{"formula": "Ca3Ag2Ga9", "sg": "Pmmn", "xc": "r2SCAN", "bulk modulus [GPa]": 66}
{"formula": "HgZn2Se2S", "sg": "Cmc21", "xc": "r²SCAN+rVV10", "bulk modulus [GPa]": 66}
{"formula": "TmMg7", "sg": "I4/mmm", "xc": "r2SCAN", "bulk modulus [GPa]": 41}
{"formula": "W4Mo", "sg": "I4/m", "xc": "r2SCAN", "bulk modulus [GPa]": 311}
{"formula": "Y16CuW7O48", "sg": "P1", "xc": "r2SCAN", "bulk modulus [GPa]": 146}
{"formula": "Ti2Ta4Nb5", "sg": "P-1", "xc": "r²SCAN+rVV10", "bulk modulus [GPa]": 175}
{"formula": "CsInTe", "sg": "Pnma", "xc": "r²SCAN+rVV10", "bulk modulus [GPa]": 16}
{"formula": "NiOsSb4", "sg": "P2/m", "xc": "r²SCAN+rVV10", "bulk modulus [GPa]": 114}
{"formula": "CaPd6Bi", "sg": "P4/mmm", "xc": "r2SCAN", "bulk modulus [GPa]": 126}
{"formula": "Ni6InTe2", "sg": "I-4m2", "xc": "r2SCAN", "bulk modulus [GPa]": 121}
{"formula": "AlS", "sg": "P6_3/mmc", "xc": "r²SCAN+rVV10", "bulk modulus [GPa]": 35}
{"formula": "AgMg2InS4", "sg": "Pmn21", "xc": "r²SCAN+rVV10", "bulk modulus [GPa]": 61}
{"formula": "ZrTaN3", "sg": "Ibca", "xc": "r2SCAN", "bulk modulus [GPa]": 258}
{"formula": "scheelite-type LiBiF4", "xc": "r²SCAN+rVV10", "bulk modulus [GPa]": 82}
{"formula": "ilmenite NaBiO3", "xc": "r2SCAN", "bulk modulus [GPa]": 68}
{"formula": "Ni3Mo2O8(TeO3)", "sg": "C2/m", "xc": "r²SCAN+U", "bulk modulus [GPa]": 106}
{"formula": "Sc4SeS2", "sg": "R-3m", "xc": "r²SCAN+rVV10", "bulk modulus [GPa]": 89}
{"formula": "In2SnSe4", "sg": "Cc", "xc": "r²SCAN+rVV10", "bulk modulus [GPa]": 25}
{"formula": "Cu2CdSiTe4", "sg": "Pmn2_1", "xc": "r²SCAN+rVV10", "bulk modulus [GPa]": 56}
{"formula": "tetragonal CdP2", "xc": "r²SCAN+rVV10", "bulk modulus [GPa]": 65}
{"formula": "Sb4SeS2", "sg": "R-3m", "xc": "r²SCAN+D4", "bulk modulus [GPa]": 33}
{"formula": "trirutile MgSb2O6", "xc": "r²SCAN+U+rVV10", "bulk modulus [GPa]": 192}
{"formula": "BaSn2P2", "sg": "R-3m", "xc": "r2SCAN", "bulk modulus [GPa]": 44}
{"formula": "LaZrN2", "sg": "R-3m", "xc": "r2SCAN", "bulk modulus [GPa]": 189}
{"formula": "Ge4Se9", "sg": "Pca2_1", "xc": "r²SCAN+D4", "bulk modulus [GPa]": 13}
{"formula": "Mg2Co5B4", "sg": "Pbam", "xc": "r2SCAN", "bulk modulus [GPa]": 209}
{"formula": "ordered V3Sn0.5Si0.5", "sg": "Pm-3", "xc": "r2SCAN", "bulk modulus [GPa]": 186}
{"formula": "Ba3Ga3N5", "sg": "C2/c", "xc": "r²SCAN+rVV10", "bulk modulus [GPa]": 89}
{"formula": "Cd2MnTe3", "sg": "P3m1", "xc": "r²SCAN+rVV10", "bulk modulus [GPa]": 42}
{"formula": "Cs2In4O7", "sg": "P-31m", "xc": "r2SCAN", "bulk modulus [GPa]": 104}
{"formula": "FeCoSi", "sg": "Pnma", "xc": "PBEsol", "bulk modulus [GPa]": 239}
{"formula": "Cu3Se2S", "sg": "Imm2", "xc": "r²SCAN+rVV10", "bulk modulus [GPa]": 86}